DFT results

* rhombohedral BaBiO3, point defect H_i, Δμ at the growth limit of lowest defect ΔH_f: r2SCAN with HSE06 band edges (remark: further charges may be stable) formation energy with Fermi level in mid gap 0.66 eV
* LiTiF5 (space group C2/c), point defect F_i, Δμ at the growth limit of lowest defect ΔH_f: r2SCAN with HSE06 band edges formation energy with Fermi level in mid gap 0.58 eV
* Sr4RhTaO8 (space group Cmmm), Ta on Rh's site, in the growth that favours it most: r2SCAN with HSE06 band edges (remark: further charges may be stable) formation energy with Fermi level in mid gap 1.12 eV
* ordered Sr0.5Ca0.5O (space group I41/amd), point defect Li_Ca, Δμ at the growth limit of lowest defect ΔH_f: r2SCAN with HSE06 band edges formation energy with Fermi level in mid gap -0.02 eV
* C17H16N2 (space group P-1), S on N's site, site 2i at 0.17 0.87 0.19, in equilibrium with the phases into which the crystal would decompose: r2SCAN+rVV10 with HSE06 band edges formation energy with Fermi level in mid gap 0.76 eV
* MgZnSeS (space group P3m1), point defect H_i, Δμ at the growth limit of lowest defect ΔH_f: r2SCAN with HSE06 band edges formation energy with Fermi level in mid gap 1.40 eV
* Ca3TeO6 (space group P21/c), point defect O_i, Δμ at the growth limit of lowest defect ΔH_f: r2SCAN with HSE06 band edges formation energy with Fermi level in mid gap 2.42 eV
* CsCdAsSe3 (space group P21/c), point defect N_Se, site 4e, (x, y, z) = (0.34, 0.65, 0.63), μ limit with the lowest defect E_form: r2SCAN+rVV10 with HSE06 band edges formation energy with Fermi level in mid gap 2.85 eV